| Compound | Symmetry | System | Theory | Remark | Substitution energy [eV] |
|---|---|---|---|---|---|
| Ga₂NP | Cm, no. 8 | cadmium incorporated on the gallium sublattice (site 1 of 6), substitution level 1/12 | PET-MAD-S 1.6 (machine-learned potential) | - | 1.36 |
| MgAg₂SnSe₄ | I4̄2m, no. 121 | manganese incorporated on the silver sublattice, substitution level 1/10 | r2SCAN+rVV10 | - | -0.73 |
| ZrCo₂BSi | I4mm, no. 107 | palladium incorporated on the cobalt sublattice, substitution level 1/10 | SOGGA | - | 0.53 |
| Heusler ScPd₂Sn | - | tungsten incorporated on the scandium sublattice, substitution level 1/8 | TM | doubtful: it includes the strain energy of another functional's geometry | 3.77 |
| MgAg2Sn | P4/mmm | Pb substituting for Sn, 1 in 8 | r2SCAN+SOC | doubtful: it includes the strain energy of another functional's geometry | 0.25 |
| Ru₃Pt | P6₃/mmc, no. 194 | copper incorporated on the ruthenium sublattice, substitution level 1/18 | SevenNet-l3i5 (machine-learned potential) | - | 0.49 |
| Ir₂PtNiAl₄ | P4mm, no. 99 | zinc incorporated on the iridium sublattice (8-fold site), substitution level 1/8 | r2SCAN+rVV10 | - | 2.25 |
| In₅AlSb₆ | P3m1, no. 156 | arsenic incorporated on the antimony sublattice (site 4 of 6), substitution level 1/18 | r2SCAN+SOC | doubtful: it includes the strain energy of another functional's geometry | -0.11 |
| ordered Sn₀.₂₅Ge₀.₃₁₂₅Si₀.₄₃₇₅ | Cm, no. 8 | lead incorporated on the silicon sublattice (site 1 of 7), substitution level 1/14 | PBEsol | - | 0.88 |
| MgCdZn₄O₆ | P3, no. 143 | lithium incorporated on the zinc sublattice (site 1 of 2), substitution level 1/12 | PBEsol | - | 0.69 |
| Zr₄PtGa | I422, no. 97 | yttrium incorporated on the zirconium sublattice, substitution level 1/16 | HSE06 | doubtful: the cells may differ in a second way, such as a distortion that only some of them made, so their differences needn't come from the stated change | 0.36 |
| B2 IrAl | Pm-3m | Bi substituting for Al, 1 in 16 | r2SCAN+D3(BJ)-ATM | - | 6.66 |
| α-AgGaO₂ | R3̄m, no. 166 | bromine incorporated on the oxygen sublattice, substitution level 1/14 | LDA | doubtful: it includes the strain energy of another functional's geometry | 4.37 |
| TaVAl₆ | P4/mmm, no. 123 | zirconium incorporated on the tantalum sublattice, substitution level 1/4 | HSE06 | doubtful: it includes the strain energy of another functional's geometry | -0.28 |
| SrMg₂Rh₂ | I4/mmm, no. 139 | lithium incorporated on the magnesium sublattice, substitution level 1/10 | SOGGA | doubtful: it includes the strain energy of another functional's geometry | 1.01 |
| Cd₄Hg₃S₅Se₂ | Cm, no. 8 | arsenic incorporated on the sulfur sublattice (site 4 of 5), substitution level 1/15 | MS-B86bl | doubtful: it includes the strain energy of another functional's geometry | 1.14 |